First-principles data

Formula	System	Method	a-axis length [angstrom]	Average nearest-neighbor distance [angstrom]	Thickness d from the bottommost to the topmost atom [angstrom]	Center-to-center interlayer distance [angstrom]
IPPbSr	ultrathin sheet, 2L, θ = 180°, Pb atop Sr	rev-vdW-DF2	4.300	2.998	13.69	8.429